DFT results

compound & symmetry & theory & result \\
\hline
orthorhombic Ba$_{2}$Pt$_{5}$Ge$_{4}$ & Cmce & r²SCAN & intraband plasma frequency 2.48 eV; rms electron group velocity at E$_{F}$ 3.59 ×10⁵ m/s; product of electrical resistivity ρ and carrier mean free path λ 30.9 ×10⁻¹⁶ Ω m²; minimum plasma frequency 2.18 eV; ω$_{p}$,max 2.88 eV; ρλ product along the best axis 23.2 ×10⁻¹⁶ Ω m² \\
orthorhombic In$_{5}$Se$_{5}$Br & Pmn2$_{1}$ & r²SCAN+rVV10 & elastic stiffness C44 15.6 GPa; elastic stiffness C55 25.1 GPa; elastic stiffness C66 20.7 GPa \\